Q: What does PET-OMAD-S (machine-learned potential) give for Li2Be2PBi in P4mm?
A: The bulk modulus is 49 GPa.

Q: What does HSE06 give for InIrFeTi in F-43m?
A: The bulk modulus is 209 GPa.

Task: estimate the SevenNet-l3i5 (machine-learned potential) result for Ni2ZrB2 in I4/mmm.
Answer: bulk modulus 214 GPa

Task: estimate the PBEsol result for GaTiSc2 in P4/mmm.
Answer: bulk modulus 84 GPa

Task: estimate the PBEsol result for Ga2AlLi3O6 in P-31m.
Answer: bulk modulus 131 GPa

Task: estimate the PBEsol result for YRhAl5 in P4/mmm.
Answer: bulk modulus 101 GPa

Task: estimate the HSE06 result for TlRb4Br5 in I4.
Answer: bulk modulus 13 GPa

Q: What does SevenNet-l3i5 (machine-learned potential) give for La4SeS3Cl4 in Pm?
A: The bulk modulus is 55 GPa.